1. Co1 O2 in Pnma: r2SCAN+U net magnetic moment 0.0 μB per atom
2. Pt2 Y3 Zn9 in Immm: r2SCAN meta-GGA unscreened plasma energy of free electrons 3.71 eV, least unscreened plasma energy over polarisations 2.81 eV, lowest plasmon 13.64 eV, plasmonic quality −ε1/ε2 at 633 nm 0.55, sunlight absorbed by an opaque piece 35 %, daylight through a 10 nm film 31 %
3. Ag1 As2 In1 Rb2 in Ibam: HSE06 hybrid DFT calculated least direct gap 0.90 eV, calculated band gap with spin-orbit coupling 0.78 eV
4. F1 Li2 Mn1 O2 in P-1: r2SCAN+U formation energy -2.5 eV per atom